Computed values

crystal, case, method, remark, result
pristine (111) facet of Cu, "ordered monolayer of the phosphonic acid C12H27O3P (R-PO(OH)2 → RPO3H* + ½ H2, R = dodecyl), 4.55 × 10¹⁴ molecules/cm², 1 per cell", BEEF-vdW on rev-vdW-DF2 geometries, this kind of calculation missed its lab check; such changes were mostly too negative, work function change upon coating -0.87 eV
adsorbate-free α-Al2O3(0001), "ordered monolayer of C6H6O (R-OH → RO* + H*, R = phenyl, H* on a surface anion), 5.11 × 10¹⁴ molecules/cm², 2 per cell", r2SCAN+rVV10 on rev-vdW-DF2 geometries, this kind of calculation missed its lab check; such changes were mostly too negative, "work function change upon coating (vacuum level shift, no band bending) 1.66 eV"